Simulation summary

At the r²SCAN-D4//ωB97X-D3(BJ) level, the reactant complex of the gas-phase oxygen transfer Rh(acac)(CO) + N2O → RhO(acac)(CO) + N2 (singlet; acac: acetylacetonate) (remark: not checked against measurements) shows a 298 K enthalpy referenced to the isolated reactants of -111.2 kJ/mol.
According to r²SCAN+rVV10, a Pt adatom on Ni(111) (remark: this method missed its lab check on barriers) has an activation energy for adatom hopping along the easiest direction of 0.114 eV.